Crystal, System, Method, Remark, Result
"Si(100)-(2×1), with one F on each dimer atom", "one impact of a neutral 50 eV Ar atom, incident at 75° from the normal, on a line that passes 0.63 Å from F 1.5 Å above the top and 1.83 Å from F 1.5 Å above the top, slab at 0 K, depths below the host's highest atom, negative above it", r2SCAN molecular dynamics, "one trajectory, not a mean", depth of the impinging particle after 0.8 fs of simulation time -4.70 Å; depth of the impinging particle after 5 fs of simulation time -4.53 Å; depth of the impinging particle after 9.2 fs of simulation time -4.37 Å; depth of the impinging particle after 13.4 fs of simulation time -4.20 Å; depth of the impinging particle after 17.6 fs of simulation time -4.03 Å; depth of the impinging particle after 21.7 fs of simulation time -3.86 Å
restructured form of amorphous SiO2 with F, "one impact of a neutral 5 eV Cl atom, incident at 90° to the surface plane, undeflected path 0.56 Å from F and 0.92 Å from Si, respectively 1.4 and 2.3 Å beneath the highest host atom, depth positive below that atom, target temperature 0 K", r2SCAN molecular dynamics, "one trajectory, not a mean; a learned potential made the glass", depth of the impinging particle after 124.2 fs of simulation time 0.94 Å; depth of the impinging particle after 166.2 fs of simulation time 1.00 Å; depth of the impinging particle after 250.2 fs of simulation time 0.31 Å; depth of the impinging particle after 280.2 fs of simulation time -0.33 Å; depth of the impinging particle after 304.2 fs of simulation time -0.94 Å; depth of the impinging particle after 352.2 fs of simulation time -2.16 Å